| crystal | symmetry | functional | result |
|---|---|---|---|
| Al₅Cr₂Hf | I4/mmm, #139 | r²SCAN | mean Bader charge (Hf) 0.72 e; mean Bader charge (Cr) -0.23 e; mean Bader charge (Al) -0.05 e |
| TiCrAgS₄ | P2/m, #10 | r²SCAN | mean Bader charge (Ag) 0.55 e; mean Bader charge (Cr) 1.39 e; mean Bader charge (Ti) 1.86 e; mean Bader charge (S) -0.95 e |
| Al₂InZr | P4/mmm, #123 | r²SCAN | mean Bader charge (Zr) 0.95 e; mean Bader charge (In) -0.81 e; mean Bader charge (Al) -0.07 e |
| ZnCo₃Ti₄ | Pmmm, #47 | r²SCAN | mean Bader charge (Ti) 1.28 e; mean Bader charge (Co) -1.35 e; mean Bader charge (Zn) -1.06 e |
| VS₂I₂ | P1̄, #2 | r2SCAN+rVV10 | mean Bader charge (V) 1.44 e; mean Bader charge (S) -0.33 e; mean Bader charge (I) -0.39 e |
| CoCuKSe₃ | P2₁/m, #11 | r²SCAN | mean Bader charge (K) 0.81 e; mean Bader charge (Cu) 0.40 e; mean Bader charge (Co) 0.62 e; mean Bader charge (Se) -0.61 e |
| VCoBr₆ | C2/m, #12 | r2SCAN+U+rVV10 | mean Bader charge (Co) 1.11 e; mean Bader charge (V) 1.73 e; mean Bader charge (Br) -0.47 e |
| AlZnAg₂ | P4/mmm, #123 | r²SCAN | mean Bader charge (Ag) -0.76 e; mean Bader charge (Zn) 0.31 e; mean Bader charge (Al) 1.20 e |
| Cu₂Ba | P6/mmm, #191 | r²SCAN | mean Bader charge (Ba) 1.18 e; mean Bader charge (Cu) -0.59 e |
| Ga₄AgIr | Cmmm, #65 | r²SCAN | mean Bader charge (Ir) -1.14 e; mean Bader charge (Ag) -0.33 e; mean Bader charge (Ga) 0.37 e |
| La5BiSe4 | Immm | r2SCAN+rVV10 | mean Bader charge (La) 1.54 e; mean Bader charge (Bi) -1.61 e; mean Bader charge (Se) -1.52 e |
| Pd₂PrAs₂ | I4/mmm, #139 | r²SCAN | mean Bader charge (Pr) 1.64 e; mean Bader charge (Pd) -0.35 e; mean Bader charge (As) -0.47 e |
| C₈H₈CuN₄NaO₂Se₄ | P2₁/c, #14 | r2SCAN+rVV10 | mean Bader charge (Na) 0.90 e; mean Bader charge (Cu) 0.51 e; mean Bader charge (C) 0.47 e; mean Bader charge (O) -1.25 e; mean Bader charge (N) -1.30 e; mean Bader charge (H) 0.34 e |
| GaPdNiLa | P6̄m2, #187 | r²SCAN | mean Bader charge (La) 1.49 e; mean Bader charge (Ni) -0.55 e; mean Bader charge (Pd) -0.94 e; mean Bader charge (Ga) 0.00 e |
| V5WRh2 | Amm2 | r²SCAN | mean Bader charge (V) 0.74 e; mean Bader charge (W) -0.86 e; mean Bader charge (Rh) -1.41 e |
| Sc2Rh6P | Fm-3m | r²SCAN | mean Bader charge (Sc) 1.67 e; mean Bader charge (Rh) -0.59 e; mean Bader charge (P) 0.21 e |
| V₆BC₃ | P2₁/m, #11 | r²SCAN | mean Bader charge (V) 1.17 e; mean Bader charge (B) -1.55 e; mean Bader charge (C) -1.82 e |
| BiK₂RbI₆ | R3, #146 | r2SCAN+rVV10 | mean Bader charge (Rb) 0.83 e; mean Bader charge (K) 0.84 e; mean Bader charge (Bi) 1.24 e; mean Bader charge (I) -0.62 e |
| Mg₁₅Sb | P6̄m2, #187 | r²SCAN | mean Bader charge (Sb) -2.70 e |
| CaCu4Si2 | I4/mcm | r²SCAN | mean Bader charge (Ca) 1.38 e; mean Bader charge (Cu) -0.23 e; mean Bader charge (Si) -0.23 e |
| Fe₂DyBaO₅ | Pmma, #51 | r2SCAN+U | mean Bader charge (Ba) 1.56 e; mean Bader charge (Dy) 2.21 e; mean Bader charge (Fe) 1.58 e; mean Bader charge (O) -1.38 e |
| Ag₂Sr₄O | I4/mmm, #139 | r²SCAN | mean Bader charge (Sr) 1.30 e; mean Bader charge (Ag) -1.82 e; mean Bader charge (O) -1.57 e |
| Pt₆Ca₂As | C2/m, #12 | r²SCAN | mean Bader charge (Ca) 1.43 e; mean Bader charge (Pt) -0.52 e; mean Bader charge (As) 0.27 e |
| Ca₂P₆O₁₇ | P2₁, #4 | r²SCAN | mean Bader charge (Ca) 1.70 e; mean Bader charge (P) 3.88 e; mean Bader charge (O) -1.57 e |
| Mg₃Ca₅Sr | P6₃/mcm, #193 | r²SCAN | mean Bader charge (Sr) 1.00 e; mean Bader charge (Ca) 1.10 e; mean Bader charge (Mg) -2.17 e |
| Ti₄P₃ | I4̄3d, #220 | r²SCAN | mean Bader charge (Ti) 1.31 e; mean Bader charge (P) -1.75 e |
| Mn(SO₄)(OH)·2H₂O | P2₁/c, #14 | r2SCAN+U+rVV10 | mean Bader charge (Mn) 1.95 e; mean Bader charge (H) 0.65 e; mean Bader charge (S) 4.10 e; mean Bader charge (O) -1.33 e |
| CrLiK₂Cl₆ | P3̄m1, #164 | r2SCAN+U+rVV10 | mean Bader charge (K) 0.89 e; mean Bader charge (Li) 0.90 e; mean Bader charge (Cr) 1.64 e; mean Bader charge (Cl) -0.72 e |
| nickel trialuminide (NiAl₃) | Cmcm, #63 | r²SCAN | mean Bader charge (Ni) -3.80 e; mean Bader charge (Al) 1.27 e |
| La6SnSb2Te3 | C2/m | r2SCAN+rVV10 | mean Bader charge (La) 1.55 e; mean Bader charge (Sn) -1.80 e; mean Bader charge (Sb) -1.69 e; mean Bader charge (Te) -1.38 e |
| AgCoPuCl6 | P-31c | r2SCAN+U | mean Bader charge (Ag) 0.67 e; mean Bader charge (Co) 1.28 e; mean Bader charge (Pu) 2.07 e; mean Bader charge (Cl) -0.67 e |
| Tl3ThSb3Se8 | R-3m | r2SCAN+rVV10 | mean Bader charge (Tl) 0.55 e; mean Bader charge (Th) 2.20 e; mean Bader charge (Sb) 1.04 e; mean Bader charge (Se) -0.87 e |